| formula | space group | case | theory | result |
|---|---|---|---|---|
| thallium(I) astatide | Fm-3m, cubic | neutral thallium-on-astatine antisite defect (Tl_At), calculated in a cell of 32 atoms | r2SCAN0 | net magnetic moment of the simulation cell (spin only) 2 μ_B; max. atomic spin moment ms 0.279 μ_B |
| (110)-oriented Cs2ThH2S4 surface | P-1, triclinic | slab thickness = 13.1 Å | r2SCAN | computed smallest valence-to-conduction band gap at the same k-point 2.969 eV |